Computed values

We ran r2SCAN on an O atom (bonded to 1 In, 1 Ga and 1 Zn; 2.81 Å from the defect) at an O vacancy (charge 0; the missing O was bonded to 1 In and 2 Ga; nearest metals Ga at 1.6 Å, In at 1.7 Å, Ga at 2.5 Å, Zn at 3.0 Å and Ga at 3.5 Å) in low-density amorphous InGaZnO4 (5.53 g/cm³) (remark: such values missed their lab check; a learned potential made the glass) and found that its C_Q(¹⁷O) is -4.28 MHz and its EFG asymmetry parameter η is 0.63.